Relaxed structures from a DFT study of the ligand transfer F* + AlCl(CH3)2 → CH3* + AlFCl(CH3), which hands CH3 to a top In atom (originally bonded to 6 F; already with 1 CH3 in place of as many F) on InF3(01-12)

They can include metastable forms and reference structures, such as a clean host or a free molecule. Learned potentials proposed many of the starting structures, and made any amorphous part.

A slab (CF71H3In24), relaxed in r2SCAN+rVV10 with the first 24 atoms held:
99
Lattice="11.4597 0 0 5.7299 10.2496 0 0 0 27.5" pbc="T T F"
F 4.925 1.24 6.003
F 10.655 1.24 6.003
F 7.801 6.435 6
F 13.531 6.436 6
F 10.554 8.828 6.565
F 16.284 8.828 6.565
F 7.689 9.105 6.56
F 13.419 9.105 6.56
F 5.389 3.709 6.727
F 11.118 3.709 6.727
F 2.524 3.971 6.723
F 8.254 3.971 6.723
In 0.406 0.037 7.272
In 6.136 0.037 7.272
F 1.966 1.437 7.312
F 7.696 1.437 7.312
In 3.796 2.465 7.317
In 9.526 2.465 7.317
In 6.662 5.218 7.319
In 12.392 5.218 7.319
F 4.825 6.239 7.313
F 10.555 6.239 7.314
In 9 7.645 7.278
In 14.73 7.645 7.277
F 4.716 0.985 8.476
F 10.473 1.014 8.491
F 7.542 6.747 8.454
F 13.292 6.717 8.459
F 9.618 8.436 9.094
F 15.376 8.356 9.125
F 12.463 9.564 9.126
F 3.717 3.327 9.205
F 9.428 3.325 9.2
F 6.603 4.325 9.193
F 12.374 4.275 9.172
F 6.764 9.634 9.175
F 11.563 6.717 10.428
F 3.004 0.848 10.642
F 8.726 0.83 10.626
F 8.758 5.897 10.56
F 14.52 5.885 10.6
F 5.86 6.775 10.564
F 5.952 1.729 10.676
F 11.687 1.717 10.82
In 9.798 7.617 10.985
In 4.092 2.545 11.106
In 9.81 2.532 11.096
In 6.931 5.093 11.121
In 12.673 5.084 11.083
In 15.511 7.634 11.093
In 12.647 10.208 11.109
In 6.961 10.2 11.213
F 13.619 8.408 11.404
F 10.811 4.29 11.51
F 5.097 4.281 11.599
F 8.017 8.459 11.6
F 10.878 9.26 11.643
F 16.598 9.319 11.613
F 2.325 3.449 11.706
F 8.038 3.438 11.659
F 10.169 6.734 12.847
F 4.354 1.791 13.024
F 7.283 5.905 13.03
F 12.947 5.896 13.002
F 4.351 6.776 12.977
F 7.044 0.613 13.085
F 9.888 1.865 13.077
F 1.546 0.537 13.202
F 11.973 3.495 13.681
F 14.714 9.11 13.654
F 6.398 3.489 13.766
F 9.311 9.199 14.177
F 6.025 8.732 14.511
F 3.489 4.059 14.666
In 10.264 7.526 14.706
In 13.053 4.868 14.822
In 15.754 7.707 14.835
In 4.916 2.522 14.888
In 10.524 2.623 14.912
In 7.201 5.05 14.917
In 13.458 10.17 14.924
F 9.093 4.142 14.955
F 12.012 8.62 14.95
In 7.581 10.116 15.178
F 11.388 6.034 15.456
F 14.197 6.46 15.496
F 8.521 6.654 15.46
F 11.569 1.029 15.583
F 3.265 1.539 15.59
F 8.852 1.531 15.584
F 5.651 6.291 15.555
F 6.109 0.992 15.661
F 11.954 3.659 16.162
F 6.096 3.768 16.198
F 14.724 9.01 16.165
C 7.968 9.286 17.117
H 7.491 8.315 17.224
H 9.042 9.199 17.286
H 7.565 9.987 17.847

A slab (AlC3ClF71H9In24), relaxed in r2SCAN+rVV10 with the first 24 atoms held:
109
Lattice="11.4597 0 0 5.7299 10.2496 0 0 0 27.5" pbc="T T F"
F 4.925 1.24 6.003
F 10.655 1.24 6.003
F 7.801 6.435 6
F 13.531 6.436 6
F 10.554 8.828 6.565
F 16.284 8.828 6.565
F 7.689 9.105 6.56
F 13.419 9.105 6.56
F 5.389 3.709 6.727
F 11.118 3.709 6.727
F 2.524 3.971 6.723
F 8.254 3.971 6.723
In 0.406 0.037 7.272
In 6.136 0.037 7.272
F 1.966 1.437 7.312
F 7.696 1.437 7.312
In 3.796 2.465 7.317
In 9.526 2.465 7.317
In 6.662 5.218 7.319
In 12.392 5.218 7.319
F 4.825 6.239 7.313
F 10.555 6.239 7.314
In 9 7.645 7.278
In 14.73 7.645 7.277
F 4.699 0.971 8.468
F 10.482 1.021 8.491
F 7.548 6.743 8.458
F 13.299 6.709 8.461
F 15.369 8.349 9.128
F 9.621 8.457 9.083
F 12.449 9.547 9.124
F 3.755 3.341 9.204
F 9.407 3.319 9.206
F 6.592 4.332 9.202
F 12.376 4.267 9.168
F 6.778 9.634 9.168
F 11.564 6.705 10.405
F 8.724 0.832 10.581
F 3.016 0.854 10.648
F 5.954 1.719 10.629
F 8.767 5.89 10.559
F 14.526 5.866 10.608
F 5.844 6.746 10.578
F 11.681 1.719 10.822
In 9.808 7.622 10.955
In 9.795 2.526 11.103
In 4.112 2.55 11.102
In 6.946 5.089 11.129
In 12.669 5.072 11.082
In 15.501 7.63 11.099
In 12.654 10.211 11.1
In 6.965 10.203 11.205
F 13.614 8.412 11.425
F 10.802 4.285 11.505
F 8.039 8.465 11.596
F 16.603 9.314 11.57
F 2.339 3.44 11.675
F 8.016 3.419 11.708
F 5.18 4.206 11.733
F 10.899 9.247 11.674
F 10.156 6.789 12.833
F 7.122 0.703 13.032
F 4.435 1.763 13.006
F 7.268 5.879 13.043
F 12.897 5.931 12.983
F 4.279 6.772 12.98
F 9.894 1.823 13.065
F 1.565 0.472 13.198
F 12.038 3.479 13.644
F 14.824 9.192 13.642
F 6.377 3.563 14.429
F 6.07 8.608 14.41
F 9.477 9.422 14.367
F 3.425 4.034 14.49
F 9.291 4.316 14.605
In 10.451 7.69 14.615
In 13.045 4.897 14.801
In 15.754 7.702 14.839
F 12.247 8.657 14.768
In 7.833 0.052 14.873
In 4.715 2.425 14.934
In 10.543 2.677 14.861
In 7.436 5.264 15.003
In 7.497 10.044 15.194
F 11.455 6.146 15.45
F 8.663 6.949 15.353
F 11.455 0.98 15.481
F 5.628 6.215 15.519
F 14.227 6.446 15.515
F 6.085 0.974 15.596
F 2.981 1.564 15.556
F 8.809 1.723 15.588
F 11.93 3.698 16.134
F 14.773 9.083 16.133
F 4.886 3.339 16.839
H 7.291 8.222 17.206
C 7.678 9.238 17.171
Cl 7.697 4.579 17.354
H 8.721 9.242 17.484
H 3.815 5.979 17.824
H 7.102 9.882 17.834
Al 5.563 4.157 18.247
H 5.328 6.711 18.341
C 4.66 5.862 18.509
H 6.491 1.976 19.208
H 4.268 5.963 19.524
C 5.954 2.836 19.615
H 5.039 2.458 20.08
H 6.569 3.25 20.419

A slab (AlC3ClF71H9In24), relaxed in r2SCAN+rVV10 with the first 24 atoms held:
109
Lattice="11.4597 0 0 5.7299 10.2496 0 0 0 27.5" pbc="T T F"
F 4.925 1.24 6.003
F 10.655 1.24 6.003
F 7.801 6.435 6
F 13.531 6.436 6
F 10.554 8.828 6.565
F 16.284 8.828 6.565
F 7.689 9.105 6.56
F 13.419 9.105 6.56
F 5.389 3.709 6.727
F 11.118 3.709 6.727
F 2.524 3.971 6.723
F 8.254 3.971 6.723
In 0.406 0.037 7.272
In 6.136 0.037 7.272
F 1.966 1.437 7.312
F 7.696 1.437 7.312
In 3.796 2.465 7.317
In 9.526 2.465 7.317
In 6.662 5.218 7.319
In 12.392 5.218 7.319
F 4.825 6.239 7.313
F 10.555 6.239 7.314
In 9 7.645 7.278
In 14.73 7.645 7.277
F 4.721 0.991 8.478
F 10.457 1.005 8.486
F 7.573 6.712 8.468
F 13.288 6.713 8.464
F 9.624 8.395 9.112
F 15.368 8.382 9.111
F 12.479 9.57 9.12
F 3.697 3.331 9.203
F 9.488 3.359 9.196
F 6.618 4.294 9.175
F 12.348 4.264 9.172
F 6.759 9.632 9.173
F 11.551 6.685 10.478
F 5.85 6.765 10.496
F 2.999 0.856 10.597
F 8.735 0.855 10.636
F 8.793 5.884 10.617
F 14.546 5.884 10.571
F 5.971 1.747 10.663
F 11.703 1.722 10.772
In 9.802 7.628 11.037
In 4.098 2.534 11.095
In 9.839 2.555 11.086
In 6.93 5.095 11.085
In 12.71 5.069 11.059
In 15.524 7.645 11.066
In 12.659 10.221 11.104
In 6.97 10.216 11.217
F 13.63 8.416 11.397
F 8.059 3.45 11.624
F 5.094 4.28 11.564
F 8.011 8.475 11.612
F 10.866 9.308 11.596
F 16.609 9.329 11.605
F 2.327 3.423 11.734
F 10.926 4.215 11.701
F 10.14 6.872 12.948
F 4.351 1.715 12.984
F 9.971 1.834 13.04
F 13.038 5.841 12.966
F 7.164 5.965 12.974
F 4.384 6.854 12.96
F 6.972 0.571 13.102
F 1.619 0.577 13.195
F 14.722 9.2 13.638
F 6.415 3.435 13.686
F 12.139 3.354 14.233
F 3.762 4.191 14.42
F 6.137 8.809 14.448
F 8.984 4.194 14.509
F 9.35 9.159 14.527
In 4.945 2.485 14.817
In 13.337 4.934 14.802
In 7.105 5.057 14.827
In 4.392 7.856 14.791
In 10.297 2.649 14.913
In 10.258 7.405 14.915
In 13.37 10.1 14.938
F 12.054 8.461 15.055
In 1.823 0.027 15.218
F 11.388 5.722 15.181
F 14.255 6.681 15.389
F 8.596 1.597 15.501
F 3.179 1.738 15.523
F 5.639 6.354 15.539
F 8.441 6.56 15.515
F 11.443 1.127 15.615
F 5.968 0.877 15.651
F 6.089 3.749 16.134
F 14.803 9.134 16.153
F 10.385 3.666 16.798
Cl 13.356 4.252 17.208
H 11.579 7.095 17.229
H 7.451 8.472 17.236
C 7.762 9.515 17.212
H 9.815 6.641 17.256
H 8.802 9.604 17.524
C 10.783 6.575 17.775
H 7.131 10.106 17.874
Al 11.229 4.657 17.989
H 10.643 7.116 18.714
H 11.416 2.723 19.644
C 11.14 3.778 19.715
H 10.129 3.82 20.132
H 11.806 4.241 20.448

A slab (AlC3ClF71H9In24), relaxed in r2SCAN+rVV10 with the first 24 atoms held:
109
Lattice="11.4597 0 0 5.7299 10.2496 0 0 0 27.5" pbc="T T F"
F 4.925 1.24 6.003
F 10.655 1.24 6.003
F 7.801 6.435 6
F 13.531 6.436 6
F 10.554 8.828 6.565
F 16.284 8.828 6.565
F 7.689 9.105 6.56
F 13.419 9.105 6.56
F 5.389 3.709 6.727
F 11.118 3.709 6.727
F 2.524 3.971 6.723
F 8.254 3.971 6.723
In 0.406 0.037 7.272
In 6.136 0.037 7.272
F 1.966 1.437 7.312
F 7.696 1.437 7.312
In 3.796 2.465 7.317
In 9.526 2.465 7.317
In 6.662 5.218 7.319
In 12.392 5.218 7.319
F 4.825 6.239 7.313
F 10.555 6.239 7.314
In 9 7.645 7.278
In 14.73 7.645 7.277
F 4.721 0.99 8.475
F 10.451 0.994 8.482
F 7.561 6.728 8.463
F 13.3 6.703 8.466
F 9.617 8.428 9.097
F 15.373 8.368 9.117
F 12.471 9.562 9.119
F 3.694 3.328 9.209
F 9.484 3.335 9.208
F 6.611 4.315 9.187
F 12.359 4.256 9.166
F 6.763 9.627 9.171
F 11.537 6.682 10.413
F 5.856 6.772 10.534
F 3 0.862 10.6
F 8.779 5.875 10.587
F 14.543 5.885 10.592
F 8.732 0.846 10.655
F 5.949 1.738 10.666
F 11.698 1.717 10.776
In 12.696 5.084 11.047
In 9.794 7.617 10.995
In 4.083 2.545 11.109
In 9.834 2.545 11.113
In 6.928 5.094 11.113
In 15.52 7.648 11.082
In 12.647 10.216 11.098
In 6.971 10.21 11.209
F 13.616 8.407 11.38
F 8.05 3.442 11.634
F 5.09 4.283 11.578
F 8.019 8.466 11.603
F 10.874 9.264 11.618
F 16.607 9.332 11.609
F 10.917 4.224 11.673
F 2.32 3.457 11.757
F 10.167 6.749 12.862
F 4.361 1.74 12.998
F 12.953 5.914 12.959
F 7.212 5.964 13.003
F 4.363 6.832 12.975
F 6.979 0.572 13.086
F 9.989 1.864 13.078
F 1.652 0.586 13.166
F 14.703 9.157 13.628
F 6.418 3.47 13.714
F 12.076 3.457 14.233
F 3.726 4.196 14.427
F 6.156 8.786 14.379
F 9.35 9.119 14.374
F 9.031 4.21 14.513
In 4.941 2.517 14.837
In 13.32 4.995 14.77
In 10.277 7.386 14.775
In 4.415 7.855 14.797
In 7.163 5.063 14.869
In 13.364 10.094 14.921
In 10.31 2.629 14.985
F 12.038 8.471 15.014
In 7.595 10.235 15.172
F 11.466 5.866 15.423
F 11.485 1.057 15.52
F 8.563 1.593 15.47
F 3.19 1.713 15.527
F 5.701 6.38 15.547
F 14.311 6.65 15.454
F 5.956 0.877 15.626
F 8.549 6.554 15.563
F 14.815 9.14 16.134
F 6.098 3.768 16.155
F 13.334 4.187 16.704
H 7.689 8.334 17.102
C 7.797 9.416 17.141
Cl 10.324 3.531 17.315
H 8.768 9.687 17.554
H 7.01 9.84 17.762
H 11.934 6.646 17.988
Al 12.395 4.142 18.205
H 1.87 1.805 18.565
C 12.131 5.967 18.823
C 1.579 2.625 19.227
H 13.014 6.35 19.343
H 11.29 6.055 19.517
H 2.462 2.887 19.819
H 12.291 2.235 19.921

A slab (C2F70H6In24), relaxed in r2SCAN+rVV10 with the first 24 atoms held:
102
Lattice="11.4597 0 0 5.7299 10.2496 0 0 0 27.5" pbc="T T F"
F 4.925 1.24 6.003
F 10.655 1.24 6.003
F 7.801 6.435 6
F 13.531 6.436 6
F 10.554 8.828 6.565
F 16.284 8.828 6.565
F 7.689 9.105 6.56
F 13.419 9.105 6.56
F 5.389 3.709 6.727
F 11.118 3.709 6.727
F 2.524 3.971 6.723
F 8.254 3.971 6.723
In 0.406 0.037 7.272
In 6.136 0.037 7.272
F 1.966 1.437 7.312
F 7.696 1.437 7.312
In 3.796 2.465 7.317
In 9.526 2.465 7.317
In 6.662 5.218 7.319
In 12.392 5.218 7.319
F 4.825 6.239 7.313
F 10.555 6.239 7.314
In 9 7.645 7.278
In 14.73 7.645 7.277
F 7.489 6.779 8.445
F 4.724 0.983 8.477
F 10.466 1.005 8.487
F 13.334 6.679 8.475
F 9.623 8.429 9.089
F 12.476 9.491 9.079
F 3.754 3.349 9.206
F 9.449 3.336 9.189
F 6.575 4.333 9.191
F 12.379 4.3 9.189
F 15.383 8.3 9.162
F 6.78 9.649 9.169
F 8.813 5.912 10.448
F 11.592 6.76 10.437
F 8.715 0.85 10.535
F 5.947 1.762 10.643
F 3.023 0.891 10.657
F 14.544 5.922 10.742
F 11.726 1.756 10.769
F 5.864 6.782 10.801
In 9.809 7.633 11
In 12.631 10.235 11.007
In 9.84 2.508 11.079
In 4.105 2.597 11.124
In 7.014 5.084 11.081
In 12.66 5.109 11.108
In 15.508 7.696 11.186
In 6.978 10.229 11.203
F 10.796 4.29 11.514
F 8.001 8.461 11.544
F 13.631 8.515 11.502
F 8.032 3.357 11.585
F 10.86 9.33 11.571
F 16.568 9.437 11.572
F 2.327 3.472 11.694
F 5.214 4.253 11.718
F 7.724 5.699 12.93
F 10.247 6.807 12.864
F 7.189 0.532 13.002
F 4.387 1.827 13.035
F 12.845 5.913 13.025
F 9.895 1.801 13.063
F 1.475 0.622 13.181
F 15.384 7.422 13.232
F 11.953 3.482 13.705
F 6.612 3.102 13.9
F 9.218 9.174 13.949
F 5.53 5.732 14.406
F 6.209 8.612 14.417
F 3.327 4.113 14.512
In 10.108 7.57 14.743
In 7.327 4.862 14.789
In 10.557 2.51 14.909
In 4.778 2.707 14.887
In 12.912 4.942 14.871
In 7.427 0.142 14.958
F 9.249 4.129 14.958
F 11.793 8.787 15.045
In 7.586 10.082 15.108
In 4.566 7.457 15.223
F 14.678 9.167 15.302
F 3.132 1.653 15.517
F 11.269 6.133 15.535
F 8.399 6.589 15.459
F 11.536 0.9 15.643
F 8.747 1.61 15.604
F 14.087 6.391 15.669
F 5.873 1.138 15.796
F 11.87 3.64 16.182
F 6.002 3.918 16.19
C 8.448 9.308 16.929
H 9.537 9.429 16.883
H 8.171 8.277 17.136
C 5.166 7.448 17.278
H 6.008 6.774 17.425
H 5.454 8.459 17.563
H 8.105 9.94 17.749
H 4.327 7.116 17.886
